Compound  Symmetry  System  Functional  Lattice strain Δd/d0 of the (0001) planes [%]
Zn2PCl  P3m1  +3% biaxial strain in the (0001) plane  PBE+D3(BJ)  -1.728
ScGaO3  R32  -2.4% biaxial strain in the (0001) plane  DFT-PBE  2.083